DFT results

Task: estimate the r2SCAN+D3(BJ)-ATM+SOC result for tetragonal Hf2GeN4 [I-42d] (ε = +2.4% along [001], all other strain components zero).
Answer: calculated band-gap energy 2.2 eV